Simulation summary

At the HISS level, an interstitial iridium atom (Irᵢ) in alpha-alumina (net spin 0 μB at charge -1 and 1 μB at charge -2) (remark: the same atoms are lower as another defect; from an extrapolated curve; such values missed their lab check) shows a reorganization energy in charge state -2, from the optimized geometry of charge state -1 of 2.92 eV. At the LAK on r2SCAN geometries level, an In atom (bonded to 5 O at 2.06 to 2.19 Å) in amorphous 2:1:1 indium-gallium-zinc oxide (defect-free, quenched sample 2) (remark: such values missed their lab check, which had only other elements; a learned potential made the glass) shows a ¹¹⁵In quadrupole coupling C_Q (eQV_zz/h) of -184 MHz. At the LAK on r2SCAN geometries level, a Zn atom (bonded to 4 O at 1.94 to 2.01 Å) in amorphous In-Ga-Zn oxide (In:Ga:Zn = 1:3:2) (defect-free, quenched sample 4) (remark: such values missed their lab check; a learned potential made the glass) shows a ⁶⁷Zn quadrupole coupling C_Q (eQV_zz/h) of -12.4 MHz. According to LDA, La-doped ferroelectric ZrO₂ (Pca21, 6.25% cation substitution, 1.56% of O sites vacant for charge compensation) with dopants filling adjacent (001) cation planes one after another (stress-free, Zr30La2O63 cell, uniform polarization reversal with oxygen crossing the cation planes, through Pbcm) (remark: the same calculation in r2SCAN+rVV10 missed its lab check; real films switch at far lower fields) has an intrinsic coercive field from the maximum slope of the switching path, forward of 13.5 MV/cm and an intrinsic coercive field from max. dE/dP along the path, backward switching of 14.5 MV/cm. According to r2SCAN+rVV10, the ligand transfer F* + SiCl3(CH3) → Cl* + SiFCl2(CH3), which hands Cl to a top Hf atom (originally bonded to 5 F and 3 O) on fluorinated m-HfO₂(-111) with 18.3 F/nm² (1.31 nm² cell) (remark: this method missed its lab check on barriers; the product has a lower form; the starting site has a lower form; the surface is metastable, as it has a lower form) has an overall barrier height with desorption, max(E_j − E_i) for state j after state i of 1.28 eV. According to LAK on r2SCAN geometries, an O atom (bonded to 3 In; 2.79 Å from the defect) at an O vacancy holding one H (charge +1; as H on metal; the missing O was bonded to 2 In and 1 Ga; nearest metals In at 2.0 Å, Ga at 2.0 Å, In at 2.1 Å, Ga at 3.0 Å and In at 3.5 Å) in amorphous InGaZnO4 of low density (5.24 g/cm³) (remark: such values missed their lab check; a learned potential made the glass) has a NQCC C_Q for ¹⁷O of 4.27 MHz. At the harmonic transition-state theory on rev-vdW-DF2 level, the reaction Ru(cod)(CO)3* → Ru(CO)3* + cod* on Ru(0001) (cod: 1,5-cyclooctadiene) (remark: this method missed its lab check on barriers; a ligand is bound by another atom than usual) shows a 200 °C forward rate constant, log10(k/s⁻¹) of -7.9, a 300 °C forward rate constant, log10(k/s⁻¹) of -3.9 and a 400 °C forward rate constant, log10(k/s⁻¹) of -1.1. According to PBEsol ΔSCF on r2SCAN geometries, La on Zr's site in monoclinic ZrO2 [P21/c] (charge -1, atom: Zr with 7 O at 1.98 to 2.27 Å, 4.0 Å from the defect) (remark: such values missed their lab check, which had only other elements) has a Zr 3d core-level binding energy shift from the defect-free crystal of -0.29 eV. According to scalar-relativistic r2SCAN, the Kr–Zr pair (neutral atoms, isolated) (lowest electronic state found) has an energy of the highest occupied orbital at an internuclear distance of 0.3 Å of -3.82 eV, an energy of the highest occupied orbital at an internuclear distance of 0.35 Å of -6.05 eV, an energy of the highest occupied orbital at an internuclear distance of 0.4 Å of -5.69 eV, an energy of the highest occupied orbital at an internuclear distance of 0.45 Å of -5.19 eV, an energy of the highest occupied orbital at an internuclear distance of 0.5 Å of -3.95 eV and an energy of the highest occupied orbital at an internuclear distance of 0.6 Å of -3.62 eV. At the harmonic transition-state theory on r2SCAN+rVV10//rev-vdW-DF2 level, the conversion of Al(N(CH₃)₂)Br₂(ad) to Al(N(CH₃)₂)Br(ad) + Br(ad) on the mixed Al/Sc termination of Al₃Sc(111) (remark: the same calculation in rev-vdW-DF2 missed its lab check on barriers) shows a 200 °C forward rate constant, log10(k/s⁻¹) of 12.3, a 300 °C forward rate constant, log10(k/s⁻¹) of 12.5, a 400 °C forward rate constant, log10(k/s⁻¹) of 12.6, a log10 k_b (s⁻¹ per site, unit coverages) at 300 °C of 9.9 and a log₁₀ of the surface reaction probability per collision from the gas phase at 300 °C of 0.0. According to a collision-limit estimate on ωB97M-V//PBE0-D3(BJ), the gas-phase reaction RuO → Ru + O (remark: not checked against measurements; spin-orbit coupling is treated only roughly) has an upper-bound log10 k(p→∞) at 200 °C, with k in s⁻¹ of -33.7, an upper-bound log10 k(p→∞) at 300 °C, with k in s⁻¹ of -25.1 and an upper-bound log10 k(p→∞) at 400 °C, with k in s⁻¹ of -19.0. At the PBEsol level, ZrO₂:Y,Ga (P21/c monoclinic), Y on 6.25% and Ga on 6.25% of cation sites, compensating vacancies on 3.12% of O sites (stress-free, one quasi-random Zr28Y2Ga2O62 cell) (remark: not checked against measurements) shows a min(a_pc, b_pc, c_pc) of 5.160 Å, an intermediate pseudocubic lattice parameter of 5.199 Å and a longest pseudocubic axis of 5.292 Å.